formula; symmetry; method; volume per atom [Å³/atom]
BaIrO6Pd; P312; r2SCAN; 15